{"compound": "monoclinic Al2Gd4O9", "method": "r2SCAN", "formation energy from the elements [eV/atom]": -3.61}